Calculations on a complex of a calcium-on-gallium substitution and a tin-on-gallium substitution in GaN (charge +1, spin 1/2, about C1 symmetry, nucleus: Ga with 4 N at 1.93 to 1.95 Å, 4.65 Å from the atom with the most spin) with HSE (remark: the sign means little, as η is near 1) yield a nuclear quadrupole coupling constant (NQCC) of gallium-69 of 4.84 MHz and an asymmetry parameter of the electric-field-gradient (EFG) tensor of 0.96.